We ran HSE06 hybrid DFT on a Ge self-interstitial (Ge_i) in zinc-blende SiGe (an ordered alloy, charge +1, spin 1/2, about Cs symmetry, nucleus: Si with 4 Ge at 2.42 to 2.44 Å, 2.84 Å from the atom with the most spin) (remark: this charge is never the stable one; the isotropic part lacks core polarization) and found that its ²⁹Si a_iso is -59.6 MHz and its anisotropic ²⁹Si hyperfine constant b (A∥ = a + 2b) is 0.59 MHz. We ran PBEsol on HSE06 geometries on the O-vacancy pair (OC–VSi) in 4H-SiC (4H polytype, charge -1, spin 1/2, on the hexagonal site of C and the quasi-cubic site of Si, about C1 symmetry, nucleus: Si with 4 C at 1.83 to 1.91 Å, 1.83 Å from the atom with the most spin) (remark: the isotropic part lacks core polarization) and found that its ²⁹Si a_iso is 21.4 MHz and its anisotropic ²⁹Si hyperfine constant b (A∥ = a + 2b) is 0.26 MHz. We ran HSE06 hybrid DFT on the C-vacancy pair (CSi–VSi) in diamond cubic Si (Fd-3m) (charge +1, spin 1/2, about C3v symmetry, nucleus: Si with 4 Si at 2.35 to 2.36 Å, 5.55 Å from the atom with the most spin, mean of 3 alike) (remark: sensitive to the k-mesh; the isotropic part lacks core polarization) and found that its ²⁹Si a_iso is -6.43 MHz and its anisotropic ²⁹Si hyperfine constant b (A∥ = a + 2b) is -1.91 MHz. When the vacancy-H pair (V_N–H_i) in β-Si3N4 (charge -1, spin 1/2, on the N site with 3 Si at a mean 1.74 Å, about C1 symmetry, nucleus: Si with 3 N at 1.79 to 1.82 Å, 2.79 Å from the atom with the most spin) is calculated with DD-PBE0 on HSE06 geometries (remark: this charge is never the stable one; the isotropic part lacks core polarization), the ²⁹Si a_iso is 46.7 MHz and the anisotropic ²⁹Si hyperfine constant b (A∥ = a + 2b) is -11.6 MHz. When the C-Mg pair (CO–MgSi) in alpha-quartz SiO2 (P3221) (charge 0, spin 1, about C1 symmetry, nucleus: Si with 3 O at 1.62 Å and 1 C at 1.84 Å, 1.84 Å from the atom with the most spin) is calculated with PBEsol on HSE06 geometries (remark: the ground state is unsure; the isotropic part lacks core polarization), the ²⁹Si a_iso is -27.9 MHz and the anisotropic ²⁹Si hyperfine constant b (A∥ = a + 2b) is -3.40 MHz. When a vacancy of O next to a vacancy of Si in Si2N2O (Cmc21) (charge 0, spin 1, about C1 symmetry, nucleus: Si with 1 O at 1.63 Å and 3 N at 1.69 to 1.74 Å, 1.69 Å from the atom with the most spin, the lower in isotropic coupling's size of 2 such) is calculated with PBEsol on HSE06 geometries (remark: the ground state is unsure; the isotropic part lacks core polarization), the ²⁹Si a_iso is 12.5 MHz and the anisotropic ²⁹Si hyperfine constant b (A∥ = a + 2b) is -1.09 MHz. We ran HSE06 hybrid DFT on substitutional N on the O site (NO) in zircon-type HfSiO4 (charge +2, spin 1/2, about C1 symmetry, nucleus: Si with 3 O at 1.59 to 1.60 Å and 1 N at 1.84 Å, 1.84 Å from the atom with the most spin) (remark: a lower, rearranged state exists; the isotropic part lacks core polarization) and found that its ²⁹Si a_iso is 22.3 MHz and its anisotropic ²⁹Si hyperfine constant b (A∥ = a + 2b) is 0.14 MHz.